{"formula": "rubidium tetraperoxoniobate", "sg": "I-42m, #121", "xc": "r2SCAN", "largest Pockels coefficient [pm/V]": 1.83, "largest n3r [pm/V]": 7.99, "largest n3r over the permittivity along the field [pm/V]": 0.70}
{"formula": "AsTeSe2", "sg": "P1", "xc": "r2SCAN and r2SCAN+rVV10", "largest Pockels coefficient [pm/V]": 8.93, "largest n3r [pm/V]": 182, "largest n3r over the permittivity along the field [pm/V]": 19.7}
{"formula": "Cd₂SeS", "sg": "P3m1, #156", "xc": "r2SCAN and r2SCAN+rVV10", "largest Pockels coefficient [pm/V]": 3.53, "largest n3r [pm/V]": 50.9, "largest n3r over the permittivity along the field [pm/V]": 5.32}
{"formula": "Cu₃VTeS₃", "sg": "R3m, #160", "xc": "r2SCAN", "largest Pockels coefficient [pm/V]": 1.41, "largest n3r [pm/V]": 30.5, "largest n3r over the permittivity along the field [pm/V]": 3.70}
{"formula": "magnesium molybdenum nitride (Mg₃MoN₄)", "sg": "Pmn2₁, #31", "xc": "r2SCAN", "largest Pockels coefficient [pm/V]": 1.04, "largest n3r [pm/V]": 11.5, "largest n3r over the permittivity along the field [pm/V]": 1.15}
{"formula": "I-copper tungsten sulfide", "xc": "r2SCAN and r2SCAN+rVV10", "largest Pockels coefficient [pm/V]": 3.06, "largest n3r [pm/V]": 45.8, "largest n3r over the permittivity along the field [pm/V]": 7.27}
{"formula": "calcium yttrium aluminum oxide (CaYAl₃O₇)", "sg": "Cmm2, #35", "xc": "r2SCAN", "largest Pockels coefficient [pm/V]": 0.61, "largest n3r [pm/V]": 3.33, "largest n3r over the permittivity along the field [pm/V]": 0.33}
{"formula": "ScNbPt2Sn2", "sg": "Pmn21", "xc": "r2SCAN", "largest Pockels coefficient [pm/V]": 1.03, "largest n3r [pm/V]": 76.6, "largest n3r over the permittivity along the field [pm/V]": 3.44}
{"formula": "tungsten diselenide", "sg": "P6₃mc, #186", "xc": "r2SCAN and r2SCAN+rVV10", "largest Pockels coefficient [pm/V]": 0.62, "largest n3r [pm/V]": 9.41, "largest n3r over the permittivity along the field [pm/V]": 1.54}
{"formula": "Al5Sb3Te3", "sg": "Pmm2", "xc": "r2SCAN and r2SCAN+rVV10", "largest Pockels coefficient [pm/V]": 3.03, "largest n3r [pm/V]": 74.9, "largest n3r over the permittivity along the field [pm/V]": 7.14}
{"formula": "calcium tungsten oxide (Ca₂W₃O₈)", "sg": "Cm, #8", "xc": "r2SCAN and r2SCAN+U", "largest Pockels coefficient [pm/V]": 4.58, "largest n3r [pm/V]": 64.0, "largest n3r over the permittivity along the field [pm/V]": 6.65}
{"formula": "La2AgCuO2Te2", "sg": "P-4m2", "xc": "r2SCAN", "largest Pockels coefficient [pm/V]": 1.58, "largest n3r [pm/V]": 35.1, "largest n3r over the permittivity along the field [pm/V]": 1.84}
{"formula": "barium strontium yttrium oxide (BaSr₂Y₆O₁₂)", "sg": "P-6, #174", "xc": "r2SCAN", "largest Pockels coefficient [pm/V]": 0.57, "largest n3r [pm/V]": 4.34, "largest n3r over the permittivity along the field [pm/V]": 0.19}
{"formula": "SrSiTeO₆", "sg": "P312, #149", "xc": "r2SCAN", "largest Pockels coefficient [pm/V]": 1.38, "largest n3r [pm/V]": 8.24, "largest n3r over the permittivity along the field [pm/V]": 0.85}
{"formula": "MgBeSi₂P₄", "sg": "I-4, #82", "xc": "r2SCAN", "largest Pockels coefficient [pm/V]": 1.90, "largest n3r [pm/V]": 45.5, "largest n3r over the permittivity along the field [pm/V]": 4.44}
{"formula": "cadmium zinc sulfide (CdZnS₂)", "sg": "Cm, #8", "xc": "r2SCAN", "largest Pockels coefficient [pm/V]": 3.04, "largest n3r [pm/V]": 39.7, "largest n3r over the permittivity along the field [pm/V]": 4.42}